Hf2TiSe6 in R-3 was studied in r²SCAN+D3(BJ), where its unit cell dimension a equals 6.386 Å, its lattice parameter c equals 18.44 Å, its density ρ equals 6.722 g/cm^3, its ⟨d_NN⟩ equals 2.595 Å and its average distance from Se to its 3 nearest neighbors equals 2.629 Å.